Simulation summary

| Compound | Space group | Theory | Volume [Å³/atom] |
|---|---|---|---|
| In2SeS | Pmn21 | r2SCAN+D3(BJ) | 28.1 |
| Ni5GaSe2 | I4/mmm | rVV10 | 15.2 |